1. SmMoO4Cl [C2/m]: HSE06 (remark: 4f levels left out) computed minimum direct band gap 4.29 eV, computed Eg^SOC 3.90 eV
2. V6AuAl (221) surface [Pm-3]: r2SCAN specific surface energy 2.40 J/m²